DFT results

| Formula | Space group | System | Method | Remark | Compression modulus [GPa] | experiment |
|---|---|---|---|---|---|---|
| MnFePtNi | Cmmm | - | PET-OMat-S (machine-learned potential) | - | 69 | - |
| Al3P2As | Pmm2 | - | PET-OMat-S+D3(BJ) (machine-learned potential) | - | 83 | - |
| GeSi₇ | No. 6 | same cell size and shape as PbSi₇ | GFN1-xTB (tight binding) | - | 37 | - |
| MnZnO₂ | No. 156 | - | MACE-MPA-0 (machine-learned potential) | not the ground state | 109 | - |
| TiMoN₂ | No. 25 | - | PBEsol | - | 340 | - |
| LiZnPTe₄ | No. 82 | - | PBEsol | - | 20 | - |
| AlGa₂P₂As | No. 44 | - | PET-MAD-S 1.6 (machine-learned potential) | - | 73 | - |
| Bi₂RuFeO₆ | No. 146 | - | MACE-MPA-0 (machine-learned potential) | not the ground state | 103 | - |
| Ru7Pt3 | Amm2 | - | PET-MAD-S 1.6 (machine-learned potential) | - | 284 | - |
| Ga₄Al₄P₇Sb | No. 6 | - | GFN1-xTB (tight binding) | - | 68 | - |
| NiAs-type MoN | P63/mmc | - | MACE-MPA-0 (machine-learned potential) | - | 359 | MoN (δ, hexagonal): bulk modulus = 345 GPa |
| PbSrTi₂O₆ | No. 38 | - | MACE-MPA-0 (machine-learned potential) | - | 68 | - |
| LiNbO3-type MgSiO₃ | - | - | PBE | - | 214 | MgSiO3 (low-pressure clinoenstatite): bulk modulus = 111.1 GPa (300 K, isothermal) |
| beta-Si₃N₄ | - | initial space group P63/m | PBE | - | 235 | bulk modulus = 225 GPa (β, ceramic, sintered with 2 wt% Al2O3 and 6 wt% Y2O3, over 99.5% dense) |
| Zr3Al | Pm-3n | on the lattice of Nb3Al | PBEsol | - | 198 | - |
| TlInBi₂ | No. 123 | - | SevenNet-0 (machine-learned potential) | - | 33 | - |
| SnSi₃CGe₃ | No. 8 | - | PET-OMAD-S (machine-learned potential) | - | 82 | - |
| NiMo2 | I4/mmm | - | PET-OMat-S (machine-learned potential) | - | 217 | - |
| CaMg₂Sb₂ | No. 164 | - | r2SCAN | - | 44 | - |
| Y₄PO₄Cl | No. 10 | - | MACE-MPA-0 (machine-learned potential) | - | 94 | - |
| AuCuSn₂ | No. 164 | - | PET-OMat-S (machine-learned potential) | - | 70 | - |
| Mn₂FeCo | No. 25 | - | MACE-MPA-0 (machine-learned potential) | - | 206 | - |
| TiSe₂ | No. 164 | same cell size and shape as SnSe₂ | PBE+D3(BJ) | - | 9 | - |
| Cd₂HgS₃ | No. 156 | - | PBE | - | 53 | - |
| antiperovskite Sc3BIn | Pm-3m | - | MACE-MPA-0 (machine-learned potential) | - | 69 | - |
| CoPt₃Cu₃ | No. 44 | - | EAM (force field) | - | 173 | - |
| YGa₂N₃ | No. 164 | - | r2SCAN | - | 200 | - |
| SnPbSi14 | P-42m | - | GFN1-xTB (tight binding) | - | 78 | - |
| Nb | - | - | PBEsol | - | 183 | bulk modulus = 170.3 GPa (bcc) |
| Y₃InO | No. 221 | - | MACE-MPA-0 (machine-learned potential) | - | 71 | - |
| Ir3NiSi4 | Pm | - | SevenNet-0 (machine-learned potential) | - | 170 | - |
| PbGe | F-43m | - | PBE | - | 35 | - |